amorphous Si3N4 with 4.3 NH2 and 4.3 NH per nm², reaction N-H* + Ru(dmpd)2 → N-Ru(dmpd)* + Hdmpd (Ru(dmpd)2 = bis(2,4-dimethylpentadienyl)ruthenium) at a full inhibitor layer of acetylacetone (enol) (bound by Hacac + NH2* → C5H7O2* + NH3; 3.4 per nm²), 1.16 nm² cell, gas at 10 Pa / transition-state theory on ωB97M-V//r2SCAN+rVV10 (remark: not checked against measurements; from a constrained structure, not a true saddle; its edge-sharing tetrahedra may be unusually reactive; one patch of a glass that a learned potential made; the final products' energy is unknown; the slab has a lower form; with estimated vibrations) / log10 of the net rate per site in s⁻¹, ignoring competing reactions (150 °C): -112.8 / log10 of the net rate per site in s⁻¹, ignoring competing reactions (250 °C): -91.7 / log10 of the net rate per site in s⁻¹, ignoring competing reactions (350 °C): -77.3